Calculated properties

monoclinic hafnia in P21/c, #14, complex of Nb at the Hf position and La at the Hf position; PBE0 (remark: the host may rearrange around La_Hf(+1)); pairing energy for (La(Hf)-Nb(Hf))^2+ from La(Hf)^1+ + Nb(Hf)^1+ (positive if bound): 0.12 eV
rutile GeO2 in P42/mnm, Sb on Ge's site next to a vacancy of Ge; DFT-HSE06 (remark: v_Ge(-4) may not be converged; v_Ge can rearrange into a lower defect); pairing energy for (Sb(Ge)-v(Ge))^3- from Sb(Ge)^1+ + v(Ge)^4- (positive if bound): 1.85 eV
α-aluminum oxide, complex of Mg at the Al position and Ge at the Al position; DFT-r2SCAN; pairing energy for (Ge(Al)-Mg(Al))^0 from Ge(Al)^1+ + Mg(Al)^1- (positive if bound): 0.60 eV; pairing energy for (Ge(Al)-Mg(Al))^2- from Ge(Al)^1- + Mg(Al)^1- (positive if bound): -0.37 eV
zinc-blende ZnS, complex of a missing Zn atom and Na at the Zn position; DFT-r2SCAN (remark: the host may rearrange around Na_Zn–v_Zn(0); Na_Zn–v_Zn can rearrange into a lower defect; the host may rearrange around v_Zn(+1)); pairing energy for (Na(Zn)-v(Zn))^0 from Na(Zn)^1- + v(Zn)^1+ (positive if bound): 1.16 eV
α-quartz SiO2 in P3221, Al on Si's site next to S on O's site; DFT-HSE06 (remark: Al_Si–S_O(+3) may not be converged; S_O(+2) may not be converged; the host may rearrange around S_O(+2)); pairing energy for (Al(Si)-S(O))^3+ from Al(Si)^1+ + S(O)^2+ (positive if bound): 4.02 eV
diamond-cubic germanium, complex of Sn on a lattice site and S on a lattice site; DFT-HSE06; pairing energy for Fermi level at the valence band maximum (positive if bound): 0.31 eV; pairing energy for Fermi level in the middle of the gap (positive if bound): 0.27 eV; pairing energy for Fermi level at the conduction band minimum (positive if bound): 0.24 eV; pairing energy for neutral defects (positive if bound): 0.24 eV
wurtzite gallium nitride, complex of a H interstitial defect and a H interstitial defect; DFT-HSE06; pairing energy for Fermi level at the valence band maximum (positive if bound): -0.28 eV; pairing energy for Fermi level in the middle of the gap (positive if bound): -0.28 eV; pairing energy for Fermi level at the conduction band minimum (positive if bound): 1.04 eV; pairing energy for neutral defects (positive if bound): 2.51 eV
beta-silicon nitride, complex of a missing N atom and B at the Si position; DFT-r2SCAN (remark: B_Si–v_N(-4) can rearrange into a lower defect; the host may rearrange around B_Si–v_N(-4); B_Si–v_N(-4) may not be converged); pairing energy for (B(Si)-v(N))^4- from B(Si)^1- + v(N)^3- (positive if bound): -1.69 eV